baddeleyite-type hafnium dioxide, vanadium dopant on a Hf site, charge -2, spin 3/2, about C1 symmetry, nucleus: O with 2 Hf at 1.96 to 2.06 Å and 1 V at 2.04 Å, 2.04 Å from the atom with the most spin by PBEsol on HSE06 geometries → ¹⁷O isotropic hyperfine coupling constant 3.76 MHz, electron–nuclear dipolar coupling constant T for ¹⁷O (A∥ = A_iso + 2T) -0.90 MHz, ¹⁷O quadrupole coupling constant 0.42 MHz, spin-up minus spin-down electron count in the atom's Voronoi cell 0.043 electrons
alpha-Al2O3 (R-3c), Ca on Al's site next to interstitial Cu, charge -1, spin 1/2, about C3 symmetry, nucleus: O with 4 Al at 1.85 to 1.99 Å, 3.45 Å from the atom with the most spin, mean of 3 alike by r2SCAN on HSE06 geometries (remark: this charge is never the stable one; in a test radical the isotropic part was over 25% off the all-electron value) → ¹⁷O isotropic hyperfine coupling constant -7.32 MHz, electron–nuclear dipolar coupling constant T for ¹⁷O (A∥ = A_iso + 2T) -0.45 MHz